{"compound": "Σ13(510) molybdenum grain boundary containing one vacancy at the spacious site and another at the compressed site", "method": "r²SCAN", "mean segregation energy ΔE_seg per point defect [eV]": -3.00, "grain boundary formation energy [J/m^2]": 2.00, "excess volume per unit area [Å]": 0.226, "area-specific resistance (ASR) [fΩ m²]": 0.5838}
{"compound": "oxygen on a monolayer of Pt on Ag on Pd(111)", "method": "the mean of r2SCAN and BEEF-vdW", "oxygen adsorption energy (θ = 1/4 ML) [eV]": -1.02, "differential Ead of O (θ from 1/4 to 1/2 ML) [eV]": -0.121, "adsorption energy of oxygen on increasing the coverage from 1/2 to 1 ML [eV]": 1.10, "change in surface work function upon adsorption of 1/4 ML [eV]": -0.17, "O–surface stretching frequency at 1/4 ML [cm^-1]": 459, "layer inversion energy for the two outermost layers under adsorbed oxygen [eV/atom]": 0.41}
{"compound": "As_Si at the a-Ti0.50Si0.50/Si contact (plane 4, site 1, 4 Si neighbours, wide sample 10)", "method": "a tunnelling model on r2SCAN (VASP, relaxed)", "log₁₀[ρc/(Ω cm²)]": -9.41}
{"compound": "Si/amorphous Ti0.50Si0.50 interface (sample 14) with B in place of Si at site 4 of layer 2 (neighboring atoms: 3 Ti and 3 Si)", "method": "r2SCAN (VASP, relaxed)", "segregation energy relative to the bulk [eV]": -0.443, "ΔΦBn [eV]": 0.162, "change in volume relative to the undoped structure [Å³]": -10.5}